GGA-PBEsol run on tetragonal Ta2NbC3 in I4/mmm, neutral carbon vacancy (VC) (next to 1 Nb and 5 Ta), 30-atom cell finished: electronic DOS in a window of about ±0.4 eV centered on the Fermi energy = 0.366 states/eV per atom
r²SCAN run on AuCu3Sn4 in P2/m, neutral Sn-on-Cu antisite (site 1 of 3), 32-atom cell finished: electronic DOS in a window of about ±0.4 eV centered on the Fermi energy = 0.336 states/eV per atom
GGA-PBE run on rhombohedral VTaC2 in R-3m finished: electronic DOS in a window of about ±0.4 eV centered on the Fermi energy = 0.436 states/eV per atom
AM05 run on tetragonal Hf2AuCuSi4 in P-4m2 (remark: doubtful) finished: electronic DOS in a window of about ±0.4 eV centered on the Fermi energy = 0.352 states/eV per atom
SCAN run on Heusler TiCo2Sn, palladium substitutional on cobalt (PdCo), 1 in 16 finished: electronic DOS in a window of about ±0.4 eV centered on the Fermi energy = 0.191 states/eV per atom, DOS spin polarization near EF = 81.41 %, net spin magnetisation per cell = 17 Bohr magnetons, maximum site-projected spin moment = 1.343 Bohr magnetons
r2SCAN+D3(BJ) run on TaIrO4 in Pmn21, Sb substituting for Ta, 25% Sb finished: electronic DOS in a window of about ±0.4 eV centered on the Fermi energy = 0.262 states/eV per atom
GGA-PBEsol run on orthorhombic Ta2NbN3 in Amm2 finished: electronic DOS in a window of about ±0.4 eV centered on the Fermi energy = 0.116 states/eV per atom
GGA-PBEsol run on Ti8N5 in P-4m2, neutral C interstitial, 26-atom cell finished: electronic DOS in a window of about ±0.4 eV centered on the Fermi energy = 0.537 states/eV per atom
GGA-PBE run on TiVSi4 in Pm finished: electronic DOS in a window of about ±0.4 eV centered on the Fermi energy = 0.498 states/eV per atom
GGA-PBEsol run on tetragonal tetrapalladium sulfide (Pd4S) in P-421c, oxygen substitutional on sulfur (OS), 1 in 8 finished: electronic DOS in a window of about ±0.4 eV centered on the Fermi energy = 0.626 states/eV per atom
AM05 run on zinc-blende GaBi in F-43m finished: electronic DOS in a window of about ±0.4 eV centered on the Fermi energy = 0.093 states/eV per atom
LDA run on InGa2AsSb2 in P3m1, Pb substituting for Ga (next to 3 As and 1 Sb), 1 in 8 finished: electronic DOS in a window of about ±0.4 eV centered on the Fermi energy = 0.142 states/eV per atom
LDA run on NbWSe4 in P-6m2, neutral Se-on-W antisite, under -2.4% of biaxial strain in the (0001) plane, 24-atom cell finished: electronic DOS in a window of about ±0.4 eV centered on the Fermi energy = 0.586 states/eV per atom
SCAN run on α-hafnium finished: electronic DOS in a window of about ±0.4 eV centered on the Fermi energy = 0.800 states/eV per atom
GGA-PBEsol run on Ta2NbWCo12 in I4/mmm finished: electronic DOS in a window of about ±0.4 eV centered on the Fermi energy = 0.978 states/eV per atom, excess enthalpy over a mechanical mixture of P4/mmm TaNbCo6 and P4/mmm TaWCo6 = -3.109 meV/atom
GGA-PBEsol run on hexagonal Be9Mg2Ga in P-62m finished: electronic DOS in a window of about ±0.4 eV centered on the Fermi energy = 0.176 states/eV per atom, Hill-averaged shear modulus GH = 60.51 GPa, E_Hill = 146.4 GPa, frequency of the highest optical mode at Γ in the computed cell = 612.5 1/cm
r²SCAN run on orthorhombic MgHfB4 in Pmmm, neutral interstitial hydrogen atom (H_i), 24-atom cell finished: electronic DOS in a window of about ±0.4 eV centered on the Fermi energy = 0.177 states/eV per atom
GGA-PBE run on orthorhombic Ru2IrCuAl4 in Pmmm, neutral iridium vacancy (VIr), 32-atom cell finished: electronic DOS in a window of about ±0.4 eV centered on the Fermi energy = 0.324 states/eV per atom
WC run on hexagonal Ta5VN6 in P-6 finished: electronic DOS in a window of about ±0.4 eV centered on the Fermi energy = 0.189 states/eV per atom
GGA-PBE run on hexagonal IrRhPt6 in P-6m2, neutral interstitial oxygen atom (O_i), 24-atom cell (remark: doubtful: the cells may differ in a second way, such as a distortion that only some of them made, so their differences needn't come from the stated change) finished: electronic DOS in a window of about ±0.4 eV centered on the Fermi energy = 1.062 states/eV per atom
GGA-PBE run on C54 titanium disilicide finished: electronic DOS in a window of about ±0.4 eV centered on the Fermi energy = 0.360 states/eV per atom
r²SCAN run on rhombohedral YTiO3 in R3c finished: electronic DOS in a window of about ±0.4 eV centered on the Fermi energy = 0.341 states/eV per atom, maximum site-projected spin moment = 0.835 Bohr magnetons [lab value: YTiO3 (Pnma): ordered moment 0.77 μB (powder, for Ti, low temperature, neutron diffraction)]
PBE+D3(BJ) run on monoclinic SnPtTe4 in P2/m, neutral tin antisite on the platinum site (SnPt), 24-atom cell finished: electronic DOS in a window of about ±0.4 eV centered on the Fermi energy = 0.433 states/eV per atom
LDA run on orthorhombic HfZrC in Pmn21, sodium substitutional on hafnium (NaHf), 1 in 8 finished: electronic DOS in a window of about ±0.4 eV centered on the Fermi energy = 0.676 states/eV per atom
LDA run on orthorhombic NbW2MoS8 in Pmm2 finished: electronic DOS in a window of about ±0.4 eV centered on the Fermi energy = 0.227 states/eV per atom
RPBE run on rhombohedral ordered Zr0.5Ti0.5N in R-3m, neutral zirconium antisite on the titanium site (ZrTi), 28-atom cell finished: electronic DOS in a window of about ±0.4 eV centered on the Fermi energy = 0.398 states/eV per atom
GGA-PBE run on orthorhombic yttrium dicarbide (YC2) in Immm, hafnium substitutional on yttrium (HfY), under +1% of biaxial strain in the (100) plane, 1 in 8 finished: electronic DOS in a window of about ±0.4 eV centered on the Fermi energy = 0.274 states/eV per atom
r²SCAN run on epsilon-dititanium nitride in P42/mnm finished: electronic DOS in a window of about ±0.4 eV centered on the Fermi energy = 0.470 states/eV per atom
GGA-PBE run on monoclinic YNbSi4 in C2 (remark: doubtful: the average over energy may be far from the value at the Fermi level itself, and can even change the other way) finished: electronic DOS in a window of about ±0.4 eV centered on the Fermi energy = 0.267 states/eV per atom
GGA-PBEsol run on monoclinic TaW5Mo2 in Pm, neutral tungsten vacancy (VW) (next to 2 Mo, 2 Ta and 4 W), 32-atom cell finished: electronic DOS in a window of about ±0.4 eV centered on the Fermi energy = 0.542 states/eV per atom
GGA-PBE run on monoclinic ordered Ta0.5Nb0.5Al3 in C2/m finished: electronic DOS in a window of about ±0.4 eV centered on the Fermi energy = 0.165 states/eV per atom
GGA-PBEsol run on MoN in P63/mmc, neutral Mo vacancy (site 1 of 2), 32-atom cell finished: electronic DOS in a window of about ±0.4 eV centered on the Fermi energy = 0.396 states/eV per atom